Simulation summary

Si(111), with one H on each top Si atom, recoil ejection of H from the surface, kick 50° from the outward normal at a random open azimuth to the H atom, which has 1 H-Si bond to the surface and is outermost, 1.15 nm² cell at 0 K; PBEsol on r2SCAN geometries (remark: the same calculation in r2SCAN missed its lab check on differences between elements' cohesive energies); frozen-atom removal energy (to take neutral H far away with every atom frozen): 3.51 eV
bare anatase TiO2(001), recoil ejection of O from the surface, PKA: O with 2 O–Ti bonds to the surface, depth from topmost atom: 0.01 Å, direction: outward normal, cell: 1.28 nm², temperature: 0 K; RPBE on r2SCAN geometries (remark: not checked against measurements); frozen-atom removal energy (to take neutral O far away with every atom frozen): 8.22 eV
amorphous HfO2 after 7.5 per nm² O-to-2 F replacements on the bare surface, recoil ejection of HfF5 from the surface, outward normal recoil on the HfF5 moiety as a whole, bridging ligands shared with neighbours included, surface coordination 2 Hf-F/4 F-Hf, Hf 1.82 Å down from the highest atom, 1.19 nm² surface cell, 0 K; HSE06 on r2SCAN geometries (remark: not checked against measurements; a learned potential made the glass); frozen-atom removal energy (to take neutral HfF5 far away with every atom frozen): 14.47 eV
Ge(111) with one chemisorbed hydrogen atom on every atop site, recoil ejection of H from the surface, momentum imparted along the outward normal to the topmost atom, H, held to the surface by 1 H-Ge bond, 1.25 nm² surface cell at 0 K; PBEsol on r2SCAN geometries (remark: the same calculation in r2SCAN missed its lab check on differences between elements' cohesive energies); frozen-atom removal energy (to take neutral H far away with every atom frozen): 3.15 eV
Ru(0001), with a full layer of H in fcc hollows, recoil ejection of Ru from the surface, kick along the outward normal to Ru, 9 Ru-Ru and 3 Ru-H bonds to the surface, 1.04 Å below the highest atom, 1.01 nm² cell at 0 K; DFT-r2SCAN (remark: this method missed its lab check on differences between elements' cohesive energies); frozen-atom removal energy (to take neutral Ru far away with every atom frozen): 8.23 eV
rearranged amorphous InGaZnO4 with OH, then modified by replacing OH with Cl (5.2 per nm²), recoil ejection of GaCl from the surface, kick along the outward normal to the group GaCl as a whole with ligands that it shared with its neighbours, which has 3 Ga-O and 1 Cl-In bonds to the surface and whose Ga lies 3.27 Å below the highest atom, 1.16 nm² cell at 0 K; RPBE on r2SCAN geometries (remark: not checked against measurements; a learned potential made the glass); frozen-atom removal energy (to take neutral GaCl far away with every atom frozen): 6.72 eV
fluorinated monoclinic ZrO2(001) surface with 7.5 bridging fluorine atoms per square nanometre, recoil ejection of ZrF from the surface, outward-normal kick to the whole ZrF group incl. shared ligands, 4 Zr-O, 1 Zr-F and 1 F-Zr bonds to the surface, Zr 1.14 Å below the highest atom, 1.07 nm² cell, 0 K; RPBE on r2SCAN geometries (remark: not checked against measurements); frozen-atom removal energy (to take neutral ZrF far away with every atom frozen): 17.72 eV
(100)-oriented aluminum with 18.9 × 10¹⁴ fluorine atoms/cm² added to its bare surface, recoil ejection of F from the surface, 1.27 nm² slab at 0 K, F launched along the outward normal from 0.01 Å below the top atom, 1 bond to substrate Al; r2SCAN+rVV10 on r2SCAN geometries (remark: the same calculation in r2SCAN missed its lab check on differences between elements' cohesive energies); frozen-atom removal energy (to take neutral F far away with every atom frozen): 7.25 eV
fluorinated rutile GeO2(110), with 5.6 terminal F and 5.6 bridging F per nm², recoil ejection of Ge from the surface, kick along the outward normal to the Ge atom, which has 4 Ge-O and 2 Ge-F bonds to the surface and lies 1.96 Å below the highest atom, 1.07 nm² cell at 0 K; RPBE on r2SCAN geometries (remark: not checked against measurements); frozen-atom removal energy (to take neutral Ge far away with every atom frozen): 13.88 eV
amorphous SiO2 with free OH at a surface density of 1.4 groups/nm², recoil ejection of Si(OH) from the surface, T = 0 K, supercell area 1.45 nm², outward normal recoil of the whole Si(OH) species, with its Si atom 1.05 Å deeper than the topmost atom and 3 Si–O bonds to the surface; RPBE on r2SCAN geometries (remark: not checked against measurements; a learned potential made the glass); frozen-atom removal energy (to take neutral Si(OH) far away with every atom frozen): 13.76 eV
AlN(10-10), with one F on each top Al and one H on each top N, recoil ejection of H from the surface, kick along the outward normal to the H atom, which has 1 H-N bond to the surface and lies 0.64 Å below the highest atom, 0.93 nm² cell at 0 K; r2SCAN+rVV10 on r2SCAN geometries (remark: not checked against measurements); frozen-atom removal energy (to take neutral H far away with every atom frozen): 5.21 eV
initially bare Mo(100), then modified (added S: 15.2 per nm²), recoil ejection of S from the surface, kick along the outward normal to the S atom, which has 3 S-Mo bonds to the surface and is outermost, 0.79 nm² cell at 0 K; PBEsol on r2SCAN geometries (remark: the same calculation in r2SCAN missed its lab check on differences between elements' cohesive energies); frozen-atom removal energy (to take neutral S far away with every atom frozen): 6.54 eV